| formula | space group | measured | theory | remark | ω_max(Γ) [cm^-1] |
|---|---|---|---|---|---|
| LiGaTi₂O₆ | P3̄1m | - | r2SCAN | without LO-TO splitting | 738 |
| Li₂Nb₄O₁₁ | R3̄c | - | HSE06 | without LO-TO splitting | 888 |
| TiO₂ | C2/m | TiO2 (rutile, P42/mnm): highest zone-centre phonon 826 cm⁻¹ (B2g, highest Raman-active mode) | B3LYP | without LO-TO splitting | 817 |
| SnO | P6₃mc | - | r2SCAN | without LO-TO splitting | 480 |
| CaMgMn₂O₄ | R3̄m | - | r2SCAN | without LO-TO splitting | 594 |
| MgTe | Fm-3m | MgTe (phase not stated): zone-centre TO phonon 235 cm⁻¹ (300 K, Raman spectroscopy) | HSE06 | without LO-TO splitting | 143 |
| Na₂Zn₄W₄SiO₁₆F₆ | C2/m | - | r2SCANh | without LO-TO splitting | 938 |
| LiBiS₂ | Fd3̄m | - | HSEsol | without LO-TO splitting | 269 |